First-principles data

crystal, symmetry, system, expt., functional, result
Ta2Si3C4Ge, I-4m2, -4.5% biaxial strain in the (110) plane, -, DFT (PBEsol), volume 13.0 Å³ per atom
C2 Nb3 P2 Ti1, "P3m1, trigonal", -, -, DFT (PBEsol), volume 13.0 Å³ per atom
Ag1 Al1 Se4 Si1, "I4̄, tetragonal", "ε_[001] = -1%, uniaxial", -, DFT (r2SCAN), lattice constant a 5.846 Å; lattice constant c 10.12 Å; density 4.595 g/cm³; mean distance to the nearest neighbour 2.360 Å; shortest distance from Si to its first shell of neighbours 2.289 Å; longest distance from Si to its first shell of neighbours 2.289 Å
K1 O2 Y1, "P6₃/mmc, hexagonal", -, -, TM, calculated smallest direct gap 4.082 eV
Ge1 O1 Ru2, "R3m, rhombohedral", -, -, DFT (LDA), calculated band gap 0.00 eV
ordered Mg₂Sn₀.₅Ge₀.₅O₄, "F4̄3m, cubic", -, -, rigid-ion Morse (force field), bulk modulus 152 GPa
NbTa2C2, R-3m, -, -, vdW-DF3-opt1, volume 12.7 Å³ per atom
Ag3 La1 Si2, "Cmmm, orthorhombic", -, -, hybrid DFT (HSE06), calculated band gap 0.00 eV
Sb1 Sr1, "Immm, orthorhombic", -, -, PET-OMat-S (machine-learned potential), lowest optical phonon at the zone centre (negative if imaginary) 54.67 cm⁻¹
InGa4P5, I-4m2, -, -, HSEsol, calculated band gap 2.10 eV
Hf1 N2 W2, "Immm, orthorhombic", -, -, MS-B86bl, formation energy -0.38 eV per atom
La3 Sn1, "I4/mmm, tetragonal", -, -, DFT (r2SCAN), "resistivity times mean free path, ρλ (in the basal plane) 10.74 10⁻¹⁶ Ω m²; resistivity times mean free path, ρλ (along c) 14.81 10⁻¹⁶ Ω m²"
ordered La₂Sc₂Se₀.₅S₀.₅, "C2/m, monoclinic", -, -, SevenNet-l3i5 (machine-learned potential), formation energy -0.57 eV per atom
wurtzite ZnO, P63mc, +4.5% shear strain between [0001] and [1-100], unstrained ZnO (P63mc): band gap 3.2 eV (300 K), DFT (PBEsol), calculated band gap 0.70 eV
In1 Ni2 Pt2 Sc2 Zn1, "P4̄m2, tetragonal", -, -, MACE-MPA-0 (machine-learned potential), elastic Debye temperature 223.7 K
Cd3 Li1 O4 Tl1, "Cm, monoclinic", constrained to the CsLiCd₃O₄ lattice, -, DFT (PBEsol), calculated band gap 1.27 eV